Calculated properties

Compound & Case & Theory & Remark & Result \\
\hline
β-silicon nitride & defect pair of a boron dopant on a silicon site and hydrogen in an interstitial position, charge 0, atom: N with 3 Si at 1.75 Å, 2.0 Å from the defect & DFT-r2SCAN & - & QTAIM atomic charge of N in the ground state -2.30 e; change in N Bader charge relative to the perfect crystal 0.01 e \\
clean Ir(111) & N atom (in C4H10NSi; bonded to 2 C and Si) of reacted SiH3(NEt2) (split into C4H10NSi (on Ir) and 3 × H (on Ir)), coverage 0.98 × 10¹⁴ cm⁻² & r2SCAN on r2SCAN+rVV10 geometries & other products may be lower & atoms-in-molecules (AIM) charge on N in the ground state -1.58 e; final-state Bader charge of N, including the core-hole charge -1.35 e; Bader electrons gained by the adsorbate upon core-hole creation (overestimates the charge transfer) 0.74 \\
amorphous Si2N2O with 1.7 NH2, 3.4 OH and 3.4 NH per nm² & surface N atom (bonded to 2 H and 2 Si; donating an H bond to N, donating an H bond to O; 2.1 Å below the adsorbate-free surface's top heavy atom) beside reacted hexafluoroacetylacetone (enol) (split into C5HF6O2 (with no bond to the surface) and H (on N)), coverage 0.85 × 10¹⁴ cm⁻² & r2SCAN on r2SCAN+rVV10 geometries & one small patch, and a learned potential made the glass; the surface is metastable, as it has a lower form; other products may be lower & atoms-in-molecules (AIM) charge on N in the ground state -1.88 e; final-state Bader charge of N, including the core-hole charge -1.59 e \\
amorphous SiO2 with 4.1 OH per nm² & N atom (in a molecule with no bond to the surface; bonded to 3 C; accepting an H bond from O) of intact adsorbed NMe3, coverage 0.69 per nm² & r2SCAN on r2SCAN+rVV10 geometries & one small patch, and a learned potential made the glass; the surface is metastable, as it has a lower form; at best metastable, as a reacted form is lower & atoms-in-molecules (AIM) charge on N in the ground state -1.16 e; final-state Bader charge of N, including the core-hole charge -1.15 e; Bader electrons gained by the adsorbate upon core-hole creation (overestimates the charge transfer) 0.12 \\